Simulation summary

[DFT (r2SCAN)] TaMnSi (Pnma): magnetic anisotropy field μ₀H_K calculated self-consistently with r²SCAN = 1.9 T, self-consistent magnetic hardness factor κ at the r2SCAN level = 1.29, upper bound on (BH)_max from self-consistent r2SCAN = 67 kJ/m³, r²SCAN-calculated μ_0M_s = 0.58 T
[DFT (r2SCAN)] Fe2NiIrAl intermetallic (I4mm): magnetic anisotropy field μ₀H_K calculated self-consistently with r²SCAN = 4.1 T, self-consistent magnetic hardness factor κ at the r2SCAN level = 1.25, upper bound on (BH)_max from self-consistent r2SCAN = 333 kJ/m³, r²SCAN-calculated μ_0M_s = 1.29 T
[DFT (r2SCAN)] FeTiOsO6 (P312): magnetic anisotropy field μ₀H_K calculated self-consistently with r²SCAN = 171.7 T, self-consistent magnetic hardness factor κ at the r2SCAN level = 18.66, upper bound on (BH)_max from self-consistent r2SCAN = 12 kJ/m³, r²SCAN-calculated μ_0M_s = 0.25 T
[DFT (r2SCAN)] FeIrF6 (R-3): magnetic anisotropy field μ₀H_K calculated self-consistently with r²SCAN = 0.7 T, self-consistent magnetic hardness factor κ at the r2SCAN level = 0.78, upper bound on (BH)_max from self-consistent r2SCAN = 70 kJ/m³, r²SCAN-calculated μ_0M_s = 0.59 T